DFT results

At the GGA-PBE level, Cs4HfSe4 (P-43m) (no spin) shows a crystal density of 4.27 g/cm3 and a cohesive energy Ec of 3.46 eV atom⁻¹.

At the r²SCAN+rVV10 level, B₂SeS (No. 166) shows a crystal density of 3.68 g/cm3.

At the r2SCAN meta-GGA level, intermetallic RuPdAl₂ (No. 225) shows a crystal density of 8.02 g/cm3, a cohesive energy Ec of 5.24 eV atom⁻¹ and a D(EF) of 0.356 per eV per atom.

According to GGA-PBE, strontium manganese platinum oxide (Sr₂MnPtO₆) (No. 87) has a crystal density of 7.17 g/cm3, an energy above the lowest-energy combination of other phases of 117 meV atom⁻¹, a cohesive energy Ec of 4.97 eV atom⁻¹ and a D(EF) of 0.32 per eV per atom.

According to HSE06 hybrid DFT, sodium barium oxide (NaBa₂O) (No. 67) has a crystal density of 2.88 g/cm3.

According to r2SCAN meta-GGA, imiterite (HgAg₂S₂) (No. 14) has a crystal density of 7.69 g/cm3, an energy above the lowest-energy combination of other phases of 7 meV atom⁻¹ and a cohesive energy Ec of 2.59 eV atom⁻¹. In experiments on HgAg2S2 (P21/c), the density is 7.85 g/cm³ (imiterite).

According to r²SCAN+U, manganese vanadium oxide (Mn₂VO₆) (No. 60) has a crystal density of 4.95 g/cm3, an energy above the lowest-energy combination of other phases of 48 meV atom⁻¹ and a D(EF) of 0.23 per eV per atom.

According to r2SCAN meta-GGA, lithium nickel germanide (Li₂NiGe) (No. 166) has a crystal density of 4.84 g/cm3, an energy above the lowest-energy combination of other phases of -3 meV atom⁻¹, a cohesive energy Ec of 3.29 eV atom⁻¹ and a D(EF) of 0.37 per eV per atom.

At the r2SCAN meta-GGA level, potassium scandium chromium fluoride (K₄ScCr₂F₁₂) (No. 109) shows a crystal density of 3.13 g/cm3, an energy above the lowest-energy combination of other phases of 45 meV atom⁻¹ and a cohesive energy Ec of 4.61 eV atom⁻¹.

According to r2SCAN meta-GGA, tantalum molybdenum carbide (Ta₃MoC₄) (No. 221) has a crystal density of 13.04 g/cm3, an energy above the lowest-energy combination of other phases of 85 meV atom⁻¹, a cohesive energy Ec of 7.96 eV atom⁻¹ and a D(EF) of 0.40 per eV per atom.

According to GGA-PBE, copper gallium iodide (CuGaI₄) (No. 82) has a crystal density of 4.28 g/cm3 and a cohesive energy Ec of 2.31 eV atom⁻¹.

According to r2SCAN meta-GGA, YKSiS₄ (No. 4) has a crystal density of 2.72 g/cm3, an energy above the lowest-energy combination of other phases of -37 meV atom⁻¹ and a cohesive energy Ec of 4.70 eV atom⁻¹.

At the r2SCAN meta-GGA level, KCuTiSe3 (Cmcm) shows a crystal density of 4.70 g/cm3, an energy above the lowest-energy combination of other phases of -23 meV atom⁻¹ and a cohesive energy Ec of 3.97 eV atom⁻¹.

According to r2SCAN meta-GGA, tetragonal double perovskite OsNiSr₂O₆ has a crystal density of 7.16 g/cm3, an energy above the lowest-energy combination of other phases of -34 meV atom⁻¹, a cohesive energy Ec of 5.42 eV atom⁻¹ and a D(EF) of 0.46 per eV per atom.

At the r²SCAN+rVV10 level, rubidium platinum selenide (Rb₂Pt₃Se₄) (No. 70) shows a crystal density of 7.43 g/cm3, an energy above the lowest-energy combination of other phases of 13 meV atom⁻¹ and a cohesive energy Ec of 4.19 eV atom⁻¹.

According to r²SCAN+rVV10, rubidium chromium oxide (RbCr₃O₈) (No. 12) has a crystal density of 3.42 g/cm3, an energy above the lowest-energy combination of other phases of -19 meV atom⁻¹ and a cohesive energy Ec of 4.99 eV atom⁻¹.